{"formula": "Cr₄Ga", "sg": "I4/m", "xc": "OFR2", "DOS near E_F (about ±0.4 eV) [states/eV per atom]": 0.685}
{"formula": "Ga₃Al₂P₃Sb₂", "sg": "R3m", "case": "selenium at the antimony position (Se_Sb) (next to 4 Ga), 1 in every 8 substituted", "xc": "HSE12s", "DOS near E_F (about ±0.4 eV) [states/eV per atom]": 0.147}